Simulation summary

Within SG4, PtCu<sub>6</sub> in R-3m, rhombohedral is found to have an electronic density of states near the Fermi level (within about 0.4 eV) of 0.313 states/eV per atom.

BaAu<sub>2</sub>BiSb in P4/nmm, tetragonal was studied in r2SCAN+rVV10, where its electronic density of states near the Fermi level (within about 0.2 eV) equals 0.395 states/eV per atom.

Within r2SCAN meta-GGA, Sr<sub>2</sub>VInAl<sub>2</sub>S<sub>8</sub> in P-42m, tetragonal is found to have a bulk elastic modulus of 37 GPa.

Within r2SCAN+SOC, a (100) slab of LaAuGaAl<sub>2</sub> in Imm2, orthorhombic (6.5 Å film) (remark: doubtful) is found to have an electronic density of states near the Fermi level (within about 0.2 eV) of 0.448 states/eV per atom.

Within DFT (PBEsol), FeCo<sub>5</sub>Al<sub>4</sub> in P4/mmm, tetragonal is found to have an average volume per atom of 11.2 A^3/atom.

RbKSrCr<sub>2</sub>O<sub>8</sub> in R3m, rhombohedral was studied in SOGGA (remark: doubtful: the cell and its end members may not have kept one structure), where its enthalpy of mixing ΔH<sub>mix</sub> from the R-3m end members K<sub>2</sub>SrCr<sub>2</sub>O<sub>8</sub> and Rb<sub>2</sub>SrCr<sub>2</sub>O<sub>8</sub> equals 2.352 meV per atom.

A Pb substitutional on In (Pb<sub>In</sub>) in In<sub>2</sub>Ga<sub>4</sub>As<sub>3</sub>Sb<sub>3</sub> in P31m, trigonal (1 in 6) was studied in DFT-LDA, where its calculated E<sub>LUMO</sub> − E<sub>HOMO</sub> equals 0.000 eV.

orthorhombic LaYO3 in Pnma was studied in HISS, where its calculated E<sub>g</sub> (direct) equals 7.206 eV.

Within DFT (PBEsol), a Ru substitutional on Ta (Ru<sub>Ta</sub>) (6-fold site) in LiSrHTa<sub>2</sub>O<sub>7</sub> in Ama2, orthorhombic (12.5% Ru) is found to have a total spin moment per cell of 3 μB.

Ni<sub>3</sub>PtO<sub>8</sub> in P-3m1, trigonal was studied in r2SCAN+rVV10, where its enthalpy of formation equals -0.83 eV per atom.

A (010) slab of iridium tetrafluoride in Fdd2, orthorhombic (14.3 Å film) was studied in HSE06 hybrid DFT, where its surface energy γ equals 0.67 J m⁻².

Within SevenNet-l3i5 (machine-learned potential), a Pd substitutional on Pt (Pd<sub>Pt</sub>) in Pt<sub>2</sub>CuIn<sub>4</sub> in R-3m, rhombohedral (1 in 8) is found to have a ΔE<sub>sub</sub> of 0.23 eV.

An ultrathin sheet of Ti<sub>2</sub>Sn<sub>3</sub>SSe<sub>9</sub> in Cm, monoclinic (2 layers) was studied in rVV10, where its cleavage energy E<sub>cl</sub> equals 0.41 J m⁻².

A neutral Na antisite on the K site (Na<sub>K</sub>) in K<sub>2</sub>NaCoN<sub>6</sub>O<sub>12</sub> in Fm-3, cubic (44-atom cell) was studied in r2SCAN meta-GGA, where its calculated widest gap in the density of states around E<sub>F</sub> equals 2.989 eV and its calculated E<sub>LUMO</sub> − E<sub>HOMO</sub> equals 2.989 eV.

A (110) slab of Sc<sub>2</sub>PdCuAl<sub>4</sub> in Amm2, orthorhombic (8.8 Å film) was studied in HSE06 hybrid DFT, where its calculated VBM–CBM gap equals 0.00 eV.

Within DFT (PBEsol), the (100) surface of IrSbAs in P21/c (11.6 Å film) is found to have a CBM depth below vacuum of 4.74 eV.